r2SCAN+rVV10 gives ordered HgGe₀.₅Si₀.₅As₂ (I4̄) a volumetric mass density of 6.82 g cm⁻³, an E_compound − E_competing phases of 47 meV atom⁻¹, a cohesive energy (E_coh) of 2.84 eV atom⁻¹ and an electronic DOS g(E_F) of 0.00 per eV per atom. Meep, on r2SCAN gives Y₂Ir₂Zn (Immm) a polarization extinction ratio (PER) of the wire grid at 248 nm of 23.4 dB and an optical transmission through the wire-grid polarizer (WGP) at 248 nm of 45 %.